Simulation summary

Compound	System	Functional	Calculated thin-slab band gap with surface states for the starting surface [eV]	Highest occupied orbital energy E$_{HOMO}$ of the unreacted slab (vacuum level at zero) [eV]	Position of the initial slab's lowest empty electronic state relative to E$_{vac}$ [eV]	Calculated gap between the highest occupied and lowest unoccupied levels of the thin slab at the transition state (surface states included) [eV]	Calculated E$_{LUMO}$ − E$_{HOMO}$ of the thin slab after the step (surface states counted, any volatile product removed) [eV]	Energy of the slab's highest occupied state with respect to vacuum after reaction and desorption of any gaseous byproduct [eV]
(101) face of α-cristobalite (SiO$_2$) bearing 4.9 single silanols (≡Si–OH) per square nanometre	reaction Si-O-H* + SiMe3(NMe2) → Si-O-SiMe3* + HNMe2 (next cycle's ligand exchange; following O-H* + SiCl4 → O-SiCl3* + HCl and then O-SiCl3* + H2O → O-SiCl2(OH)* + HCl and then O-SiCl2(OH)* + H2O → O-SiCl(OH)2* + HCl and then O-SiCl(OH)2* + H2O → O-Si(OH)3* + HCl; the grafted Si is bonded to one O of the surface), A$_{cell}$ = 1.63 nm²	HSE06-D3(BJ)//r2SCAN+rVV10	7.65	-8.90	-1.25	5.78	6.49	-7.89